formula; space group; functional; theoretical band gap [eV]; experimental value
Bi2CdS4; Fd-3m; DD-r2SCANH with spin-orbit coupling; 1.58; -
(N2S3)(AsF6)2; C2; r2SCAN+D4; 2.43; -
Rb4Na2Pd3H6; C2/m, #12; HSE06; 0.92; -
3R-molybdenum disulfide; -; GW (G0W0 from r2SCAN); 1.39; -
ordered Hg0.5Cd0.5Se; P3221, #154; HSE06; 1.53; -
CuCdBS3; Cc, #9; HSEsol; 2.72; -
CaTeO3; P41; HSE06; 4.59; -
BaSiB2Te6; P1, #1; HSEsol; 1.86; -
ZrSeS; Pnma, #62; HSE06; 1.37; ZrSeS (P-3m1): band gap 1.46 eV (single crystal, n-type, approximate)
MgAu2Cl4; C2/m, #12; HSE06; 3.08; -
NaGaBr2Cl2; Fmm2, #42; HSE06; 5.05; -
LaB3O6 (lanthanum metaborate); C2, #5; HSE06; 6.64; -
NiMnI2; P3m1, #156; HSE06; 2.01; -
Tl2SnTe2; R-3m, #166; r2SCAN+rVV10; 0.10; -
Ba2AgIO6; Fm-3m; HSE06; 1.68; -
CaBe(CO3)2; C2, #5; HSE06; 7.12; -